Computed values

With RPBE on r2SCAN+rVV10 geometries, we obtain for a polar Pca2_1 Hf0.5Zr0.5O2(001) slab between the (110) faces of two molybdenum electrodes shorted together (8 cation layers, chemically ordered alloy, body-centered cubic Mo strained into lattice match with the film, sharp-interface monodomain model, P relative to Fm-3m fluorite, top-interface N excess of 1/2 per terminating cation, polarized from top to bottom) (remark: not checked against measurements) an electric field across the film thickness (negative when opposing the polarisation) of 0.9 MV/cm.
Calculations on Al(C2H5)3 on Al/Co-terminated CoAl(110) with 4.4 preadsorbed Cl atoms/nm² (A = 0.91 nm²) with rev-vdW-DF2 (remark: the layer rearranges into a higher form than its reference, and a lower one may exist; an adsorbed state may be short-lived; it may split as it lands) yield a shortest Al-Co distance (adsorbate Al, surface Co) of 2.44 Å, a minimum Al-Al bond length between adsorbate and surface of 2.91 Å, a shortest C-Co distance (adsorbate C, surface Co) of 2.10 Å, a maximum Al–C bond distance in the adsorbate of 2.46 Å, a r(Al–H) within the adsorbate of 1.96 Å and a r_max(C–C), adsorbate-internal bonds of 1.54 Å.
With optB88-vdW//rev-vdW-DF2, we obtain for BH3* + F* → BH2* + HF* on Mo(321) predosed to 10.8 F per nm² (A = 1.11 nm²) (remark: the same calculation in rev-vdW-DF2 missed its lab check on clean surfaces' barriers) an E_a of the reverse step, with the products adsorbed apart as the reference of 0.58 eV.
Calculations on a defect pair of a Si-on-Al substitution and a Si-on-Al substitution in θ-Al2O3 (C2/m) (ground-state configuration in each charge state) with HSE06 (remark: not checked against measurements) yield a minimum eigenvalue of the elastic dipole tensor P(q = -2), electron chemical potential at the VBM (positive for a defect that expands the host) of 11.5 eV, a middle eigenvalue of the elastic dipole tensor, charge state -2, E_F at the valence band maximum (positive for lattice expansion) of 11.6 eV and a P_1 in the -2 charge state for E_F = E_v (elastic dipole principal values ordered P_1 ≥ P_2 ≥ P_3, positive for dilatation of the crystal) of 37.9 eV.